First-principles data

We ran r2SCAN on H on P's site in zinc-blende GaP (space group F-43m) and found that its nearest-neighbour H–Ga distance, charge state -2 is 1.62 Å and its distance of the H atom from the lattice site, charge -2 is 1.13 Å.